Compound & Symmetry & System & Method & Remark & Result \\
\hline
YCuSe2 & P3m1 & (11-20) surface, 8.1 Å film & r2SCAN & - & calculated VBM–CBM gap 1.75 eV \\
Hf$_3$Si$_2$ & P4/mbm & As substituting for Si, 1 out of 12 & OFR2 & doubtful: it includes the strain energy of another functional's geometry & substitution energy -0.38 eV \\
La$_2$PdNiCu & P2$_1$/m & - & HSE06 & doubtful: it includes the strain energy of another functional's geometry & formation energy per atom -0.51 eV atom⁻¹ \\
MgCdZn$_2$Se$_4$ & I$\bar{4}$2m & - & evGW0@r²SCAN & - & calculated widest DOS gap near the Fermi level E$_F$ 2.548 eV; calculated E$_{gap}$ (HOMO-LUMO) 2.548 eV \\
Zr2TiGeO8 & C222 & V substituting for Ti, 1 in 4 & HSE06 & doubtful: it includes the strain energy of another functional's geometry & substitution energy 2.05 eV \\
PdRhNi$_2$AsP & P4mm & - & HSE06 & - & calculated VBM–CBM gap 0.00 eV \\
SrIr2Si2 & P4/nmm & (100) surface, 8.3 Å film & r2SCAN & - & γ$_{surf}$ 1.40 J/m² \\
Au$_2$Sb(0001) & P6$_3$/mmc & d$_{slab}$ = 17.1 Å & r2SCAN & - & γ$_{surf}$ 1.15 J/m² \\
Pt$_4$ZnAl$_3$(100) & I4/mmm & d$_{slab}$ = 10.0 Å & sX-LDA & - & work function Φ 5.00 eV \\
KNa$_2$Sb & - & film with its surfaces parallel to the (110) planes, ca. 8 Å thick, outermost sodium exchanged for lithium & HSE06 & - & calculated VBM–CBM gap 0.87 eV \\
YH$_2$Cl(11$\bar{2}$0) & P6/mmm & d$_{slab}$ = 7.6 Å & r2SCAN & - & γ$_{surf}$ 0.54 J/m² \\
SrSnS$_2$(010) & P2$_1$/m & d$_{slab}$ = 8.3 Å & PBEsol & - & calculated VBM–CBM gap 1.22 eV \\
Ba$_2$LaNbO$_6$ & C2/m & Ir substituting for Nb, 1 out of 4 & HSE06 & doubtful: two programs disagree under PBEsol & largest atomic spin magnetic moment 1.046 μB \\
monoclinic LaTaO4 & P21/c & Cd substituting for Ta, 1 in 4 & mBEEF & doubtful: the moment doesn't fit the electron count, so bands are partly filled on this k-mesh & cell spin magnetic moment 1.836 μB; largest atomic spin magnetic moment 0.615 μB \\
HfCrP & Pnma & (001) surface, 14.9 Å film & r2SCAN & doubtful & work function Φ 3.94 eV \\
RbAu$_2$AsS$_4$(010) & I222 & d$_{slab}$ = 11.8 Å & vdW-DF-C09 & - & EA 3.97 eV \\